{"compound": "BaMgAu2Ga (100)", "space_group": "I-4m2, tetragonal", "system": "6.6 Å thin film", "method": "r2SCAN+SOC", "remark": "doubtful", "mean density of states in a window of roughly ±0.2 eV centred on E_F [states/eV per atom]": 0.448}